Computed values

Ba2AuAs (space group R-3m)
functional: AM05
remark: without LO-TO splitting
highest phonon wavenumber at q = 0 (without LO–TO splitting): 126 cm⁻¹

MgIn$_2$S$_4$ (space group P-42m)
functional: BLYP
remark: without LO-TO splitting
highest phonon wavenumber at q = 0 (without LO–TO splitting): 310 cm⁻¹

moncheite (PtTe$_2$)
functional: r2SCAN
remark: without LO-TO splitting
highest phonon wavenumber at q = 0 (without LO–TO splitting): 168 cm⁻¹

NaAlS2 (space group C2)
functional: r2SCAN
remark: without LO-TO splitting
highest phonon wavenumber at q = 0 (without LO–TO splitting): 527 cm⁻¹

CaPtSiN (space group P4/nmm)
functional: PET-OMAD-S (machine-learned potential)
remark: without LO-TO splitting
highest phonon wavenumber at q = 0 (without LO–TO splitting): 1006 cm⁻¹

LaIBr$_2$ (space group Cmc2$_1$), uniaxial strain ε = +1% along [100]
functional: r2SCAN+D3(BJ)
remark: without LO-TO splitting
highest phonon wavenumber at q = 0 (without LO–TO splitting): 164 cm⁻¹

AuO2F6 (space group P-1)
functional: r2SCAN+D3(BJ)
remark: without LO-TO splitting
highest phonon wavenumber at q = 0 (without LO–TO splitting): 1814 cm⁻¹

ZrGe2O6 (space group P-31m), +6.75% shear strain between [11-20] and [0001]
functional: r2SCAN+D3(BJ)-ATM
remark: without LO-TO splitting
highest phonon wavenumber at q = 0 (without LO–TO splitting): 809 cm⁻¹